1. Al substituting for Sc at the Σ3 (112)[1-10] symmetric tilt grain boundary in L12 Al3Sc, GB solute coverage = 0.61 atoms nm⁻²: RPBE (remark: not checked against measurements) ΔE_seg, most stable site, referenced to the like site in bulk Al₃Sc (negative for binding) -1.47 eV